amorphous InGaZnO₄, O atom (bonded to 1 In and 2 Ga at 1.83 to 2.10 Å), undefected host, quenched structure no. 4 by LAK on r²SCAN geometries (remark: such values missed their lab check; a learned potential made the glass) => C_Q(¹⁷O) 4.35 MHz